According to DFT-r2SCAN, AgSbSe2F6 (C2/c) has a nearest neighbours (Sb–F) of 1.89 Å, a nearest neighbours (Se–Se) of 2.35 Å, a nearest neighbours (Ag–F) of 2.41 Å and a nearest neighbours (Ag–Se) of 2.78 Å.